Simulation summary

Sc$_{4}$Ti$_{3}$O$_{12}$ (P1, triclinic) by r2SCAN => phonon free energy at 50 K 72 meV/atom, phonon free energy at 100 K 71 meV/atom, phonon free energy at 200 K 64 meV/atom, phonon free energy at 298 K 51 meV/atom, phonon free energy at 600 K -25 meV/atom, phonon free energy at 1000 K -181 meV/atom